With r2SCAN, we obtain for ordered WTe0.25S0.75Se in Pm (remark: doubtful: it includes the strain energy of another functional's geometry) an enthalpy of mixing ΔH_mix from the Pm end members WSSe and WTeSe of 0.761 meV atom⁻¹.